low-density a-InGaZnO₄ (ρ = 5.24 g/cm³), Ga atom (bonded to 4 O; 2.06 Å from the defect) at an O vacancy (charge +2; the missing O was bonded to 1 In, 1 Ga and 1 Zn; nearest metals Ga at 2.1 Å, In at 2.4 Å, Zn at 2.4 Å, Zn at 2.8 Å and In at 3.2 Å) / r2SCAN (remark: not checked against measurements; a learned potential made the glass; without the cell's charged background, about 0.2 eV higher per unit of positive charge; with the core hole its sign may differ) / initial-state Ga 1s binding energy relative to the average for gallium in the defect-free film: -0.31 eV / Ga 1s binding energy shift in the initial-state approximation, relative to the same atom without the defect: 0.31 eV